Calculated properties

1. planar-constrained hexagonal h-AlN with 16.7% of the cations replaced by Sc, Al40Sc8N48 SQS supercell, one configuration, coherent with wurtzite (0001) at -3% biaxial strain: r2SCAN (remark: not checked against measurements) unit-cell edge length a 3.088 angstrom, cell length c 4.654 angstrom
2. dimerized Si(100)-(2×1) slab bearing one NH2 per dimer along one side of the row and one H per dimer along the other, reaction Si-H* + SiMe3(NMe2) → Si-SiMe3* + HNMe2 (SiMe3(NMe2) = (dimethylamino)trimethylsilane), at a gas pressure of 10 Pa, in a 1.18 nm² simulation cell: transition-state theory on r²SCAN+rVV10 (remark: this method missed its lab check on sticking probabilities; a higher saddle may lie on the way; the saddle covers only part of the step; with estimated vibrations) log10(r_net / s⁻¹) per site at 150 °C, competing reactions neglected -15.5, log10(r_net / s⁻¹) per site at 250 °C, competing reactions neglected -13.2, log10(r_net / s⁻¹) per site at 350 °C, competing reactions neglected -11.6, log10(r_net / s⁻¹) per site at 450 °C, competing reactions neglected -10.5
3. first transition structure in the reaction where the H2F3⁻ anion cleaves the Si–N bond of Si(OH)3–NH2 (a molecular model of silicon nitride) in water, 3 further explicit waters, etchant at 1 mol/L, associative path; at this point: Si-F forms and H transfer: B3LYP-D4/C-PCM silicon–nitrogen separation along the bond to the leaving group 1.863 angstrom, imaginary frequency (absolute value) 85 cm-1, length of the forming Si–F bond 2.492 angstrom, angle between the forming bond and the leaving-group bond 179 °
4. clean Ru(0001), Cl atom (in Cl3Mo; bonded to Mo, and to 2 Ru of the surface) of the adsorbed product of the step MoCl4* → MoCl3* + Cl* (earlier: MoCl5 dissociates at its bond to Cl), at a coverage of 0.99/nm²: r²SCAN ΔSCF on r²SCAN+rVV10 geometries (remark: not checked against measurements; the product may have lower forms) Cl 2p3/2 binding energy shift relative to Cl bonded to H in gas-phase HCl (work function of the adsorbate-free surface added) -3.64 eV, Cl 2p3/2 binding-energy shift excluding final-state relaxation, relative to Cl bound to H in gaseous HCl and aligned to the vacuum level by adding the adsorbate-free work function 0.84 eV, electronic relaxation part of the work-function-corrected chlorine 2p3/2 XPS shift vs. Cl attached to H in HCl vapour (Φ of the adsorbate-free surface added) -4.48 eV
5. methylated amorphous SiO2 with 2.8 × 10¹⁴ Si-CH3/cm² and 1.4 × 10¹⁴ OH/cm² (SiOCH model), SiH4 adsorbed, at a gas pressure of 10 Pa, in a 1.45 nm² simulation cell: transition-state theory on rev-vdW-DF2//r²SCAN+rVV10 (remark: not checked against measurements; one patch of a glass that a learned potential made; the slab may have a lower form) log10 θ_eq of the intact molecule at 250 °C, neglecting reactions -7.5
6. near-interface oxygen vacancy in a-Al2O3/a-InGaZnO4, at a depth of 4.3 Å in amorphous Al2O3 from interface 1, 4-fold coordinated by Al: HSE06 (remark: one site in one model; one charge is only metastable; this method missed its lab check; includes rebonding) vertical defect level above the valence band edge of amorphous InGaZnO4, charge state 0 to +1 2.73 eV, E_rel (q: 0 → +1, after the vertical transition) 1.28 eV, ΔQ (+1/0) 4.0 amu^½ Å
7. Cu2O(100) with 5.6 bridging OH per nm² (a model of copper's native oxide) versus amorphous SiO2 with 4.1 OH per nm², initial uptake of WF6 with no inhibitor, precursor at 10 Pa: transition-state theory on r²SCAN+rVV10 (no better than guessing on published processes) (remark: this method missed its lab check on sticking probabilities; first steps on ideal surfaces, not a film's selectivity; one patch of a glass that a learned potential made; the slab has a lower form; this approach missed its lab check on selectivity) log10(rate on oxidised Cu / rate on SiO2) at 250 °C 2.7, log10(rate on oxidised Cu / rate on SiO2) at 400 °C 2.4, log10(rate on oxidised Cu / rate on SiO2) at 550 °C 2.1
8. gaseous bis(cyclopentadienyl)strontium (SrCp2), C atom (bonded to H, 2 C and Sr; one of 10 alike), gas phase, single molecule: PBEsol ΔSCF on r²SCAN+rVV10 geometries (remark: its lab check passed, but lacked some of these elements) C 1s core-electron binding energy (CEBE) relative to vacuum after calibration to a single measured line 289.61 eV, carbon 1s core-electron binding energy shift (ΔCEBE) from C bonded to 4 H in gaseous CH4 -1.23 eV